Computed values

We ran r2SCAN ΔSCF on r2SCAN+rVV10 geometries on a surface Pd atom (bonded to 9 Pd, and to Xe of the adsorbate; level with the adsorbate-free surface's top heavy atom) beside reacted XeF2 (split into Xe (on Pd) and 2 × F (on Pd)) on adsorbate-free Pd (111) facet (adsorption density 0.95 nm⁻²) (remark: its lab check passed, but had no case like this; other products may be lower) and found that its core-level Pd 3d5/2 binding energy (from the Fermi level, calibrated to one measured line) is 334.91 eV, its core-level Pd 3d5/2 binding-energy shift (relative to the substrate's own line) is -0.17 eV, its initial-state part of the Pd 3d5/2 shift (relative to the substrate's own line) is -0.31 eV and its final-state (screening) part of the Pd 3d5/2 shift (relative to the substrate's own line) is 0.14 eV.